First-principles data

1. AlAs, -0.5% biaxial strain in the (111) plane: DFT (r2SCAN) lattice constant a 5.662 Å, calculated density 3.729 g/cm3, average nearest-neighbour interatomic distance 2.450 Å, minimum distance from Al to its nearest neighbors 2.450 Å, maximum distance from Al to its first-shell neighbors 2.457 Å, ε_⊥ (normal to the (111) plane) 0.241 % [lab value: unstrained AlAs (cubic, F-43m): a = 5.66 Å (single crystal, 300 K), density 3.731 g/cm³ (single crystal)]
2. Cs2SnZn2Te4 [C2/m]: HISS V/N 36.2 Å3/atom
3. KAuP2 [#8]: TM (remark: doubtful) electron effective mass m* 0.29 m_e
4. Na2ZnSnSeS3 [#8]: DFT (r2SCAN) V/N 25.6 Å3/atom
5. CoC2N2S2 [#12], at 0.5 GPa: rVV10 (remark: doubtful; without LO-TO splitting) ω_max(Γ) 2115 cm⁻¹
6. ordered Hf0.25Zr0.75Cl2 [#160]: PET-OMat-S+D3(BJ) (machine-learned potential) B_0 42 GPa
7. Na2H2ClF3 [Pm], +4.5% biaxial strain in the (001) plane: rev-vdW-DF2 computed lowest direct bandgap 4.643 eV
8. Ba2SrAs2 [#164], -0.75% biaxial strain in the (0001) plane: hybrid DFT (HSE06) ε_⊥ (normal to the (0001) plane) 0.997 %
9. W2Ti [#63]: DFT (PBEsol) electronic DOS in a window of about ±0.2 eV centered on the Fermi energy 0.851 states/eV per atom
10. ScGa6AlN8 [P-42m]: PET-OMAD-S (machine-learned potential) minimum optical phonon frequency ω_min at the Γ point (imaginary modes negative) 132.1 cm⁻¹, average lattice thermal conductivity at 300 K 66.92 W/mK, κ_ph(300 K) perpendicular to the c axis 71.42 W/mK, c-axis component of the lattice thermal conductivity tensor at 300 K 57.92 W/mK, direction-averaged lattice contribution to the thermal conductivity at 300 K with every element isotopically pure 70.97 W/mK
11. BaLuPd2P2 [C2/m]: DFT (r2SCAN) computed energy gap 0.00 eV
12. CaH2 [#136]: DFT (LDA) ΔE (vs. Pnma phase) 185.9 meV per atom